1. Pb4GeCSn2 (P3m1), 1 + 1 superlattice: PET-OMAD-S (machine-learned potential) enthalpy of formation 0.62 eV per atom
2. rhombohedral nickel subsulfide (R32): PBE (remark: doubtful: it includes the strain energy of another functional's geometry) enthalpy of formation -0.36 eV per atom; vs experimental value: formation enthalpy = -202.9 kJ/mol (298 K)
3. orthorhombic FeCoPdNi (Pmmm): PBE (remark: doubtful: it includes the strain energy of another functional's geometry) enthalpy of formation -0.01 eV per atom
4. orthorhombic InAlAsSb (Pmm2): PET-OMAD-S (machine-learned potential) enthalpy of formation -0.17 eV per atom
5. trigonal Zn4SeSTe2 (P3m1), superlattice with a 2 + 2 repeat: PET-OMat-S (machine-learned potential) enthalpy of formation -0.56 eV per atom
6. hexagonal WMoSe4 (P-6m2): PBE+D3(BJ) enthalpy of formation -0.62 eV per atom
7. trigonal MoWN2 (P3m1), superlattice with a 2 + 2 repeat: PET-OMat-S (machine-learned potential) enthalpy of formation -0.39 eV per atom
8. orthorhombic Li2Mg2BiAs (Pmm2), superlattice with a 3 + 3 repeat: PET-OMat-S (machine-learned potential) enthalpy of formation -0.50 eV per atom
9. trigonal CdHgZn2S2Se2 (P3m1), superlattice with a 2 + 2 repeat: r2SCAN enthalpy of formation -0.68 eV per atom
10. triclinic Hf2NbWO8 (P1), superlattice with a 1 + 1 repeat: LDA (remark: doubtful: it includes the strain energy of another functional's geometry) enthalpy of formation -3.15 eV per atom
11. monoclinic BaSrZrTiO6 (Pm), superlattice with a 1 + 1 repeat: r2SCAN enthalpy of formation -3.49 eV per atom
12. tetragonal CuGaSeS (P-4), superlattice with a 2 + 2 repeat: BLYP (remark: doubtful: it includes the strain energy of another functional's geometry) enthalpy of formation -0.54 eV per atom
13. trigonal In3GaTeSeS2 (P3m1), superlattice with a 1 + 1 repeat: PBE+D3(BJ) enthalpy of formation -0.50 eV per atom
14. orthorhombic Y2MnNiCo2 (Pmma), superlattice with a 1 + 1 repeat: RPBE (remark: doubtful: it includes the strain energy of another functional's geometry) enthalpy of formation -0.13 eV per atom
15. orthorhombic Ti2AlSb (Pmmm): PBEsol (remark: doubtful: it includes the strain energy of another functional's geometry) enthalpy of formation -0.34 eV per atom
16. trigonal WMoCSi (P3m1): PET-OMat-S (machine-learned potential) enthalpy of formation -0.09 eV per atom
17. monoclinic HfZrGeSiO8 (P2), superlattice with a 2 + 2 repeat: PBEsol (remark: doubtful: it includes the strain energy of another functional's geometry) enthalpy of formation -2.96 eV per atom
18. orthorhombic TiMo2RuC2 (Imm2): r2SCAN enthalpy of formation -0.22 eV per atom
19. orthorhombic Pt2GeSi (Pmn21): LDA (remark: doubtful: it includes the strain energy of another functional's geometry) enthalpy of formation -0.62 eV per atom
20. orthorhombic CsAuO (Cmcm): PBE enthalpy of formation -0.82 eV per atom
21. TaSb2 (C2/m): WC enthalpy of formation -0.13 eV per atom
22. monoclinic CoNi3Si8 (C2/m): r2SCAN (remark: doubtful: it includes the strain energy of another functional's geometry) enthalpy of formation -0.40 eV per atom
23. orthorhombic TaNb3C2N2 (Pmm2), superlattice with a 1 + 1 repeat: MACE-MPA-0 (machine-learned potential) enthalpy of formation -0.78 eV per atom
24. alpha-cesium tin bromide: PBEsol enthalpy of formation -1.36 eV per atom